Computed values

With r2SCAN, we obtain for rhombohedral Cd2Hg2ZnSe5 (No. 160) (-1.2% biaxial strain in the (10-10) plane) a strain energy of 1.854 meV per atom and an average in-plane stress (σ_xx + σ_yy)/2 (tensile > 0) of -0.888 GPa. Calculations on Bi4O7 (P-1) (-3% biaxial strain in the (100) plane) with r2SCAN yield a strain energy of 16.56 meV per atom and an average in-plane stress (σ_xx + σ_yy)/2 (tensile > 0) of -5.959 GPa. Calculations on half-Heusler LiZnAs (F-43m) (+1% uniaxial strain along [110]) with WC yield a strain energy of 0.482 meV per atom and an applied uniaxial stress (σ > 0 for tension) of 1.070 GPa. Calculations on rhombohedral InGa3As2Sb2 (No. 160) (+1.5% biaxial strain in the (11-20) plane) with PET-OMat-S (machine-learned potential) yield a strain energy of 3.652 meV per atom and an average in-plane stress (σ_xx + σ_yy)/2 (tensile > 0) of 1.355 GPa. Calculations on Al3P2As (I-4m2) (+3% biaxial strain in the (001) plane) with r2SCAN yield a strain energy of 14.97 meV per atom and an average in-plane stress (σ_xx + σ_yy)/2 (tensile > 0) of 3.655 GPa. With PET-MAD-S 1.6 (machine-learned potential), we obtain for cubic Li4HF3 (No. 221) (+2.25% shear strain between [110] and [001]) a strain energy of 0.734 meV per atom and a shear component of the stress tensor of 1.335 GPa. Calculations on trigonal HfSn3S3Se5 (No. 156) (+0.5% uniaxial strain along [11-20]) with r2SCAN+D3(BJ) yield a strain energy of 0.220 meV per atom and an applied uniaxial stress (σ > 0 for tension) of 0.562 GPa. With r2SCAN, we obtain for tetragonal Si4C3Ge (No. 121) (-0.8% uniaxial strain along [001]) a strain energy of 0.625 meV per atom and an applied uniaxial stress (σ > 0 for tension) of -1.938 GPa.